MS0 predicts that NaLiBa$_2$Nb$_4$O$_{12}$ [I4/mmm, No. 139] (remark: doubtful: the cell and its end members may not have kept one structure) has an enthalpy of mixing ΔH$_{mix}$ from the P4/mmm end members NaBaNb$_2$O$_6$ and LiBaNb$_2$O$_6$ of -0.158 meV atom⁻¹.